Calculated properties

* Co2ZrSi2 (space group I4/mmm, #139), (100) slab, 5.6 Å thin film: r²SCAN density of states within about 0.2 eV of the Fermi energy 0.972 states/eV per atom